r²SCAN predicts that antiperovskite Ca3BiN in Pm-3m (at 600 K) has a force from third-order IFCs as % of that from second-order IFCs at classical thermal displacements of 19, a Γ_4ph as a percentage of Γ_total for heat-carrying phonons of 14 and a tunnelling contribution as a percentage of thermal conductivity of 11.
r2SCAN+rVV10 gives Ba₂GaSnP in #11 (absolute temperature 600 K) a force from third-order IFCs as % of that from second-order IFCs at classical thermal displacements of 30, a Γ_4ph as a percentage of Γ_total for heat-carrying phonons of 18 and a tunnelling contribution as a percentage of thermal conductivity of 9.
r²SCAN gives Sr2LuIrO6 in P21/c (at 600 K) a force from third-order IFCs as % of that from second-order IFCs at classical thermal displacements of 21, a Γ_4ph as a percentage of Γ_total for heat-carrying phonons of 13 and a tunnelling contribution as a percentage of thermal conductivity of 25.
r²SCAN gives zincblende beryllium polonide (absolute temperature 600 K) a force from third-order IFCs as % of that from second-order IFCs at classical thermal displacements of 25, a Γ_4ph as a percentage of Γ_total for heat-carrying phonons of 19 and a tunnelling contribution as a percentage of thermal conductivity of 1.
r²SCAN gives NdCrOSe₂ in #12 (absolute temperature 300 K) a force from third-order IFCs as % of that from second-order IFCs at classical thermal displacements of 16, a Γ_4ph as a percentage of Γ_total for heat-carrying phonons of 6 and a tunnelling contribution as a percentage of thermal conductivity of 2.
r2SCAN+U predicts that ZnScCrO₄ in #74 (absolute temperature 300 K) has a force from third-order IFCs as % of that from second-order IFCs at classical thermal displacements of 16, a Γ_4ph as a percentage of Γ_total for heat-carrying phonons of 5 and a tunnelling contribution as a percentage of thermal conductivity of 1.
r²SCAN gives RbLi6(BO3)2F in Pnma (at 300 K) a force from third-order IFCs as % of that from second-order IFCs at classical thermal displacements of 17, a Γ_4ph as a percentage of Γ_total for heat-carrying phonons of 16 and a tunnelling contribution as a percentage of thermal conductivity of 42.
r²SCAN predicts that magnesium tin nitride in #33 (absolute temperature 300 K) has a force from third-order IFCs as % of that from second-order IFCs at classical thermal displacements of 15, a Γ_4ph as a percentage of Γ_total for heat-carrying phonons of 3 and a tunnelling contribution as a percentage of thermal conductivity of 0.00.
r2SCAN+rVV10 predicts that Nb₃SeBr₇ in #156 (absolute temperature 600 K) has a force from third-order IFCs as % of that from second-order IFCs at classical thermal displacements of 22, a Γ_4ph as a percentage of Γ_total for heat-carrying phonons of 8 and a tunnelling contribution as a percentage of thermal conductivity of 6.
r²SCAN predicts that LaPS in #62 (absolute temperature 300 K) has a force from third-order IFCs as % of that from second-order IFCs at classical thermal displacements of 17, a Γ_4ph as a percentage of Γ_total for heat-carrying phonons of 4 and a tunnelling contribution as a percentage of thermal conductivity of 3.
r2SCAN+rVV10 gives Cr₂Se₃S in #156 (absolute temperature 600 K) a force from third-order IFCs as % of that from second-order IFCs at classical thermal displacements of 23, a Γ_4ph as a percentage of Γ_total for heat-carrying phonons of 9 and a tunnelling contribution as a percentage of thermal conductivity of 0.00.
r²SCAN gives alpha-magnesium sulfate (absolute temperature 300 K) a force from third-order IFCs as % of that from second-order IFCs at classical thermal displacements of 12, a Γ_4ph as a percentage of Γ_total for heat-carrying phonons of 10 and a tunnelling contribution as a percentage of thermal conductivity of 3.